Computed values

| Formula | Space group | Case | Method | Remark | Result |
|---|---|---|---|---|---|
| bare Al(111) following oxygen adsorption, 14.5 × 10¹⁴ cm⁻² O added | - | removal of one surface atom as Al(g), 0.83 nm^2 surface supercell | RPBE//r2SCAN+rVV10 | not checked against measurements; an upper bound | energy of removal at the most favourable site found, using surface ligands where any are needed 5.19 eV |
| O vacancy with one H inside, in amorphous InGaO (cation ratio In:Ga = 1:1) | - | - | DD-PBE0 | a learned potential made the glass; not checked against measurements; leaves out levels buried in the valence band; some of its traps are shallow in r2SCAN, and may ionise in a larger cell | site-to-site standard deviation of the filled Kohn-Sham defect level, q = -1 0.49 eV |
| the reaction CH3CH* → CH3C* + H* on N/Ti-terminated TiN(100) | - | - | r2SCAN+rVV10//rev-vdW-DF2 | the same calculation in rev-vdW-DF2 missed its lab check | activation energy from the adsorbed reactant 1.02 eV |
| YNi2Ge2 | I4/mmm | r2SCAN structure | PBEsol | - | ballistic conductance per unit area across the (001) plane 0.730 ×10¹⁵ S/m²; ballistic conductance per unit area across the (100) plane 0.622 ×10¹⁵ S/m²; ballistic conductance per unit area across the (110) plane 0.605 ×10¹⁵ S/m²; ballistic conductance per unit area across the (101) plane 0.669 ×10¹⁵ S/m²; ballistic conductance per unit area across the (111) plane 0.635 ×10¹⁵ S/m² |
| amorphous oxide with a metal composition of In:Ga:Zn = 2:1:1 | - | In atom (neighbours O at 2.17, 2.20, 2.21, 2.28 and 2.32 Å; H at 1.79 Å; nearest metal Zn at 2.93 Å; 1.79 Å from the defect) at interstitial H (charge -1; as H on metal; nearest metals In at 1.8 Å, Zn at 2.0 Å, In at 2.8 Å, In at 2.9 Å and Ga at 2.9 Å) | LAK on r2SCAN geometries | such values missed their lab check, which had only other elements; a learned potential made the glass; usually not the lowest form at this charge | ¹¹⁵In quadrupolar coupling constant C_Q -247 MHz; electric field gradient asymmetry parameter 0.59 |
| monoclinic HfO2 | P21/c | vanadium (V, which isn't a vacancy) on Hf's site, net spin 2 μB at charge -1 and 3 μB at charge -2 | DD-r2SCAN | - | configuration coordinate displacement ΔQ for the -1/-2 transition 2.13 amu^½ Å; largest atomic displacement between the -1 and -2 charge states 0.21 angstrom |
| clean Mo(110) surface | - | one impact of a neutral 25 eV Ar atom, incident along the normal, on a line that passes 1.56 Å from Mo at the top and 1.68 Å from Mo at the top, slab at 0 K | r2SCAN molecular dynamics | not checked against measurements; one trajectory, not a mean | no. of slab bonds still broken at the end 0.00 |
| wurtzite AlN with Mg on 18.8% of the cation sites and compensating vacancies on 6.25% of the N sites | - | stress-free, one quasi-random Al39Mg9N45 cell | LDA | - | open-circuit longitudinal sound velocity along the c axis 9.50 km s⁻¹ |